First-principles data

According to MACE-MPA-0+D3(BJ) (machine-learned potential), monoclinic InGaSSe (space group Cm) (-2.25% biaxial strain in the (001) plane, other dimensions held) has an E_strain of 10.23 meV atom⁻¹ and a half-trace of the in-plane stress tensor (compression negative) of -3.308 GPa.

At the LAK level, AgF (space group P63/mmc) (-1.2% biaxial strain in the (0001) plane) shows an E_strain of 0.912 meV atom⁻¹ and a half-trace of the in-plane stress tensor (compression negative) of -0.645 GPa.

At the r2SCAN+D3(BJ) level, orthorhombic strontium tin oxide (space group Imma) (+2.25% shear strain between [010] and [100]) shows an E_strain of 1.144 meV atom⁻¹ and a shear stress of 1.278 GPa.

According to vdW-DF3-opt1, Ag2TlBiCl6 (space group R3) (+1% biaxial strain in the (0001) plane) has an E_strain of 0.323 meV atom⁻¹ and a half-trace of the in-plane stress tensor (compression negative) of 0.208 GPa.

According to MACE-MPA-0 (machine-learned potential), L10 NiFe (-1.5% uniaxial strain along [100]) has an E_strain of 2.156 meV atom⁻¹ and a uniaxial stress (+ tensile, − compressive) of -4.128 GPa.

According to PET-OMat-S (machine-learned potential), wurtzite-derived Mg2PN3 (+2% biaxial strain in the (100) plane) has an E_strain of 7.382 meV atom⁻¹ and a half-trace of the in-plane stress tensor (compression negative) of 5.359 GPa.

At the PET-OMAD-S (machine-learned potential) level, hexagonal HgScAu2Si2 (space group P-6m2) (+4.5% biaxial strain in the (0001) plane) shows an E_strain of 33.57 meV atom⁻¹ and a half-trace of the in-plane stress tensor (compression negative) of 5.486 GPa.

According to PET-OMAD-S (machine-learned potential), SnSi4Ge2C (space group Pm) (+1% biaxial strain in the (001) plane) has an E_strain of 1.812 meV atom⁻¹ and a half-trace of the in-plane stress tensor (compression negative) of 1.544 GPa.

At the EAM (force field) level, tetragonal Ta5Fe (space group P4/mmm) (-1.2% biaxial strain in the (100) plane) shows an E_strain of 2.521 meV atom⁻¹ and a half-trace of the in-plane stress tensor (compression negative) of -2.002 GPa.

At the SG4 level, hexagonal HfCu2 (space group P6/mmm) (+2.25% biaxial strain in the (0001) plane, other dimensions held) (remark: doubtful) shows an E_strain of 15.43 meV atom⁻¹.

At the TM level, tetragonal AlB4N5 (space group I-4) (+1.5% biaxial strain in the (001) plane) shows an E_strain of 5.764 meV atom⁻¹ and a half-trace of the in-plane stress tensor (compression negative) of 9.427 GPa.

According to DFT-PBEsol, tetragonal Hg2Mg2Se3Te (space group P-4m2) (-1.6% biaxial strain in the (100) plane) has an E_strain of 3.116 meV atom⁻¹ and a half-trace of the in-plane stress tensor (compression negative) of -1.056 GPa.

At the DFT (LDA) level, tetragonal Ga2Se2Te (space group I41md) (+1% uniaxial strain along [001]) shows an E_strain of 0.334 meV atom⁻¹ and a uniaxial stress (+ tensile, − compressive) of 0.394 GPa.

According to DFT-PBEsol, tetragonal KTaAs2 (space group I-42d) (+0.8% biaxial strain in the (001) plane) has an E_strain of 0.388 meV atom⁻¹ and a half-trace of the in-plane stress tensor (compression negative) of 0.235 GPa.

According to DFT-r2SCAN, trigonal Mg3ZnO4 (space group P3m1) (-0.75% biaxial strain in the (0001) plane) has an E_strain of 1.166 meV atom⁻¹ and a half-trace of the in-plane stress tensor (compression negative) of -1.956 GPa.

At the DFT-HSE06 level, tetragonal Ta3Pd2 (space group I4/mmm) (-2% biaxial strain in the (001) plane) (remark: doubtful) shows an E_strain of 12.41 meV atom⁻¹.